First-principles data

| compound | system | functional | remark | result |
|---|---|---|---|---|
| Si-terminated C54-TiSi₂(111) with subsurface interstitial F | axes a < b < c, the most weakly bound atom of an adsorbed layer of 10.3 F atoms/nm² (7 per cell), with the others left on the surface, most stable site 2.15 to 4.3 Å deep | rev-vdW-DF2 | this method missed its lab check on pure metals; the clean surface is partly reconstructed; the layer reconstructs the surface, and other reconstructions may be lower; metastable, as a structure with a displaced host atom lies lower | energy relative to adsorbed F 4.04 eV |
| a-Si₃N₄ with 4.3 NH₂/nm² and 4.3 NH/nm² | SiCl4 adsorbed, A = 1.16 nm², P = 10 Pa | transition-state theory on optB88-vdW//r²SCAN+rVV10 | not checked against measurements; includes a surface proton's move; one patch of a glass that a learned potential made; the slab has a lower form | log₁₀ of the equilibrium fractional surface coverage of the undissociated molecule at 250 °C, reactions excluded -2.8 |
| hydroxylated (-111) surface of monoclinic HfO₂ with 2.3 terminal and 2.3 bridging OH groups per nm² | C atom (in C3H7Cl2Si; bonded to 3 H and C) of the adsorbed product of the step O-H* + Si(nPr)Cl3 → O-Si(nPr)Cl2* + HCl, surface concentration Γ = 0.76 nm⁻² | PBEsol ΔSCF on r²SCAN+rVV10 geometries | not checked against measurements; the product may have lower forms | core-level C 1s binding-energy shift (relative to C bonded to 3 H and C in gaseous Si(nPr)Cl3) -1.34 eV |
| Pt replacing one Ni atom at a depth of 4.4 Å in Ni-terminated δ-Ni₂Si(100) | c > a > b cell setting | r²SCAN+rVV10 on rescaled rev-vdW-DF2 geometries | the same calculation in rev-vdW-DF2 missed its lab check on pure metals; the clean slab may be magnetic | Pt-on-Ni substitutional formation energy E_form with chemical potentials from the elemental solids (Ni ferromagnetic) 0.01 eV |
| adsorbate-free Rh(111) | Ru atom (bonded to 4 O, and to Rh of the surface) of intact adsorbed RuO4, surface concentration Γ = 1.01 nm⁻² | r²SCAN+rVV10 | partly dissociated, with a bond stretched by over 18%; at best metastable, as a reacted form is lower | smallest bonded Ru–O distance 1.66 Å; Ru-O bond length (max) 2.05 Å; Ru–Rh(surf) bond length 2.40 Å; height above the topmost non-hydrogen atom of the adsorbate-free surface 2.1 Å |
| perovskite-type SrTiO₃ in which lanthanum replaces 1 of the strontium atoms and aluminum replaces 1 of the titanium atoms in 4 formula units | lowest arrangement found, (001) film clamped to the lattice of SrRuO3, space group P1, pseudocubic axes a ≤ b | DFT-PBEsol | not checked against measurements; for one orientation of the dopants; omits the quantum motion that keeps real SrTiO3 non-polar; includes local shifts around the defects | mean Ti polar displacement along the a axis 0.042 Å; average polar displacement of Ti along b 0.001 Å; average polar shift of Ti in the c direction 0.006 Å |
| monoclinic (P21/c) ZrO2 with Sc on 6.25% of the cation sites and Ta on 6.25% of the cation sites | stress-free, one quasi-random Zr28Sc2Ta2O64 cell | r²SCAN+rVV10 | - | mean static dielectric constant at fixed strain 20.1; lowest principal static dielectric constant at constant strain 16.2; middle principal static relative permittivity at fixed strain 21.2; ε_max^S (static, largest principal value) 22.8 |
| gas-phase reaction GeCl4 + H2S → GeCl3(SH) + HCl | - | ωB97M(2)//PBE0-D3(BJ) | not checked against measurements | ΔH_298K for the reaction 14.0 kJ mol⁻¹ |